DFT results

- Ni adatom on Ni/Si-terminated fluorite NiSi2(110), ideal bulk termination: r2SCAN + transition-state theory with r2SCAN vibrations (remark: this method missed its lab check on pure metals' adatoms; which defect holds an off-stoichiometry is unsure; a lower path may exist; this ideal face wouldn't be stable in equilibrium) log10 of the surface mass-transport diffusivity δD (cm³/s) at 100 °C across [-110], stoichiometric crystal -47.9, log10 of the surface mass-transport diffusivity δD (cm³/s) at 300 °C across [-110], stoichiometric crystal -33.6, log10 of the surface mass-transport diffusivity δD (cm³/s) at 400 °C across [-110], stoichiometric crystal -29.7
- Ti substituting for Si at the coincidence interface of C54 TiSi2(001) with Ta-terminated WC-type TaN(0001), one antisite atom per 1.38 nm², matched at 7:19 surface cells, rotated by 4.2°, TaN strained by -1.2% and -1.8%, with a the shortest axis and c the longest: r2SCAN (remark: not checked against measurements; an idealized interface, with no sites tried inside the TaN; the host has moments that may be an artifact; the conductor would break within itself first) surface segregation energy E_seg^surf relative to the antisite in bulk TiSi2, antisite on the TiSi2 fracture surface (negative if bound) -1.62 eV
- SiO2 in a low-density amorphous state, one Ne atom, lowest-energy site in one cell, centered 3.05 Å from the nearest atom of the pristine glass, shortest contact Ne–O 3.06 Å: r2SCAN+rVV10 (remark: not checked against measurements; the glass is a bond-switching model) solution energy (relative to the free gas, negative if bound) -0.12 eV, ZPE term in the dissolution energy 0.01 eV
- isolated neutral S–Ga atom pair, ΔE = E_pair − ΣE_atom, lowest electronic state identified: scalar-relativistic Hartree-Fock (remark: not checked against measurements) interaction energy ΔE_int at 0.2 Å 9376.2 eV, interaction energy ΔE_int at 0.25 Å 5845.1 eV, interaction energy ΔE_int at 0.3 Å 3780.5 eV, interaction energy ΔE_int at 0.35 Å 2543.2 eV, interaction energy ΔE_int at 0.4 Å 1785.0 eV, interaction energy ΔE_int at 0.45 Å 1302.6 eV
- single Cu atom adsorbed on a pseudomorphic Rh single layer on Cu(111): r2SCAN+rVV10 (remark: this method missed its lab check on metal adatoms; the slab's magnetism may be an artefact; the added element's arrangement is assumed) adsorption energy relative to the free atom (negative = bound) -3.227 eV
- wurtzite gallium(III) nitride in P6_3mc, no. 186, Ge substitutional on N, total magnetization (μB): 3 for q = +2, 2 for q = +1, metastable minimum for q = +1: DD-r2SCAN total mass-weighted distortion ΔQ (+2/+1) 1.76 amu^½ Å, maximum ionic displacement between the +2 and +1 charge states 0.10 Å
- a bilayer of α-In2Se3-type In2S3 (fourfold side up) on α-In2Se3-type In2S3 (fourfold side down) sliding from AbBcA BcAaB to AbBcA CaBbC stacking, sites lettered from the bottom, anions in capitals: optB86b-vdW (remark: not checked against measurements) fixed lattice constant (a = a_monolayer) 3.882 Å
- isolated neutral Rb–Sr atom pair, energy: CM frame, scattering: classical, potential: repulsive part, state: lowest found: scalar-relativistic ωB97M-V (remark: not checked against measurements) σ_m at 100 eV 5.37 Å², σ_m at 300 eV 3.12 Å², σ_m at 1000 eV 1.57 Å², σ_m at 3000 eV 0.823 Å²
- gaseous NCCC: ωB97M-V//ωB97X-D3(BJ) (remark: not checked against measurements) IE_ad 11.57 eV
- Gd-doped tetragonal (P42/nmc) ZrO2 with Gd on 6.25% of cation sites and compensating vacancies on 1.56% of O sites, polar-phase (111) in-plane lattice, ε_∥ = +1%, this phase in its lowest-energy epitaxial orientation, single quasirandom Zr30Gd2O63 supercell: r2SCAN+rVV10 effective coordination number of Gd 7.7, d_mean(Gd), bond length 2.350 Å, effective coordination number of Zr 6.5, d_mean(Zr), bond length 2.153 Å, effective coordination number of O 3.3, d_mean(O), bond length 2.162 Å
- HCl* → Cl* + H* on Al/Rh-terminated RhAl(110): r2SCAN+rVV10//rev-vdW-DF2 (remark: not checked against measurements) energy of reaction with all species adsorbed separately -1.77 eV
- W_5/β-Mo2N(001) (bare surface), most favorable lying-down configuration: PBEsol shortest W-W internuclear distance in the cluster 2.44 Å, shortest adsorbate–N(surface) distance 2.01 Å, net atomic charge summed over the cluster, Bader method 0.25 e, cluster-projected net spin moment, Hirshfeld scheme 0.0 μ_B, adhesion energy relative to the free cluster frozen in its supported geometry (positive = bound) 18.81 eV
- reaction RuOF(g) + e⁻ → RuF(g) + O⁻(g): B2GP-PLYP-D3(BJ)//ωB97X-D3(BJ) (remark: not checked against measurements; a ground state's spin is unsure; spin-contaminated) thermodynamic threshold energy at 0 K 3.98 eV
- low-density a-InGaZnO4 (ρ = 5.24 g/cm³), Zn atom (bonded to 4 O; 2.14 Å from the defect) at an O vacancy holding one H (charge +1; as H on metal; the missing O was bonded to 1 Ga and 2 Zn; nearest metals Ga at 1.6 Å, Zn at 2.0 Å, Zn at 2.1 Å, Zn at 3.4 Å and Ga at 3.6 Å): HSE06 on r2SCAN geometries (remark: such values missed their lab check; a learned potential made the glass) ⁶⁷Zn quadrupole coupling constant (C_Q) 30.2 MHz
- Si dangling bond with back-bonds to two Si and one Ge near the interface between the HfO2/SiO2 bilayer and Si0.75Ge0.25(001) pseudomorphic to Si, Si0.75Ge0.25 side, 0.5 Å from interface 1, i.e. the upper (001) face of Si0.75Ge0.25 meeting SiO2: TASK (remark: one site in one model; the same calculation in HSE06 failed its lab check on Si and SiC) defect effective U parameter centered on charge state 0 0.76 eV
- ZnO (space group P63mc) doped with 1.2×10²¹ cm⁻³ Nb (2.78% of the Zn sublattice), periodic array of neutral dopants, at the undoped r2SCAN lattice, a competing form, site symmetry 3m: r2SCAN (remark: not checked against measurements) energy relative to the preferred form with site symmetry m 0.05 eV, average Nb nearest-neighbor distance 2.008 Å, minimum nearest-neighbour distance of Nb 1.985 Å, longest bond distance from Nb to its first coordination shell 2.076 Å, distance of Nb from the ideal lattice position 0.26 Å, magnetic moment per dopant atom 1.53 μ_B